{"formula": "Cu9Si4Sr(110)", "sg": "I4/mcm, tetragonal", "xc": "r²SCAN", "E_surf [J/m2]": 1.6}
{"formula": "high-temperature barium metasilicate", "xc": "HSE", "Nv*K* (electrons, HSE06)": 1, "smallest principal electron effective mass (HSE06) [m_e]": 0.40, "effective mass m* of electrons along the axis of largest mass from the HSE06 hybrid functional [m_e]": 0.48, "minimum same-k energy spacing from the lowest conduction band to the next near the conduction band minimum in HSE06 [eV]": 1.05, "assured Nv*K* for electrons (HSE06)": 1, "assured HSE06 electron DOS effective mass [m_e]": 0.44}
{"formula": "stannite-type Cu2HgSnTe4(001)", "xc": "r²SCAN", "remark": "on (001), next to Cu", "r²SCAN barrier height ΔE‡ for dissociating adsorbed NH3 [eV]": 2.29, "r²SCAN barrier height Eb for dissociative chemisorption of gaseous NH3 [eV]": 1.71, "r2SCAN energy of NH3 fragments coadsorbed on neighboring sites [eV]": 1.66, "DFT-r2SCAN transition-state energy for bond cleavage in NH3 [eV]": 1.713}
{"formula": "Mg3Nb2O8", "sg": "R-3m, rhombohedral", "xc": "r²SCAN", "bulk modulus B [GPa]": 121}
{"formula": "BaAgBi", "sg": "P63/mmc", "xc": "r²SCAN", "crystal density [g cm⁻³]": 7.50, "energy above the convex hull of competing phases [meV per atom]": -69, "cohesive energy Ec [eV atom⁻¹]": 3.19, "DOS(EF) [per eV per atom]": 0.00}
{"formula": "NiPrRh", "sg": "Imma, orthorhombic", "xc": "r²SCAN", "bulk modulus B [GPa]": 135}
{"formula": "strontium pyroborate", "sg": "P2_1/c, monoclinic", "case": "v(B)^0 defect", "xc": "r²SCAN", "change in net magnetic moment per vacancy [μB]": 1}
{"formula": "Ca3Be2Si4", "sg": "P-62m", "xc": "r²SCAN", "net magnetization [μB/atom]": 0.0}
{"formula": "B2 zirconium cobalt(110)", "sg": "Pm-3m, cubic", "xc": "RPBE", "carbon adsorption energy calculated with the RPBE functional [eV]": 0.81}
{"formula": "O8TlV3", "sg": "P2_1/m, monoclinic", "xc": "r²SCAN", "bulk modulus B [GPa]": 32}
{"formula": "Al3FeTa2(10-11)", "sg": "P6_3/mmc, hexagonal", "xc": "r²SCAN", "E_surf [J/m2]": 2.4}
{"formula": "cubic indium germanate", "case": "atoms: as cut", "xc": "G0W0 from r2SCAN", "calculated electronic energy gap Eg in the G0W0 approximation [eV]": 3.50, "measured": "In2Ge2O7 (C2/m): band gap 4.43 eV"}
{"formula": "AsS3Sb", "sg": "Pnma, orthorhombic", "xc": "HSE06+D3", "calculated direct band gap [eV]": 1.84, "calculated band-gap energy (incl. SOC) [eV]": 1.64, "crystal density [g cm⁻³]": 4.40, "energy above the convex hull of competing phases [meV per atom]": 36, "measured": "AsS3Sb (amorphous): optical gap 1.87 eV (film, 298 K, indirect allowed Tauc fit, after 532 nm laser illumination, optical transmission); AsS3Sb (getchellite, P21/c): density 4.01 g/cm³ (X-ray density from cell)"}
{"formula": "AsCdGaS", "sg": "R3m, rhombohedral", "xc": "r2SCAN+rVV10", "atomic volume [Å³ per atom]": 24}
{"formula": "C8Nb15Sn", "sg": "Cm, monoclinic", "xc": "r²SCAN", "atomic volume [Å³ per atom]": 14}
{"formula": "Ag4In4SnTe16Zn7", "sg": "P1, triclinic", "case": "treated as non-magnetic", "xc": "HSEsol", "formation energy from the elements [eV atom⁻¹]": -0.4}